wurtzite GaN (space group P6_3mc, #186), pair made of the Be interstitial and a Fe-for-Ga substitution (Be_i–Fe_Ga), charge +1, Cs symmetry, local vibrational mode: the 6th highest of 7, mostly of atoms other than the defect's Be, in a phonon gap
functional: r2SCAN
share of the mode's kinetic energy (on an N 1.64 Å from the defect's Be, the higher in share of 2 such): 0.40
share of the mode's kinetic energy (on an N 1.64 Å from the defect's Be, the lower in share of 2 such): 0.39
share of the mode's kinetic energy (on the defect's Be): 0.05
share of the mode's kinetic energy (on a Ga 2.27 Å from the defect's Be): 0.04
share of the mode's kinetic energy (on a Ga 2.28 Å from the defect's Be): 0.04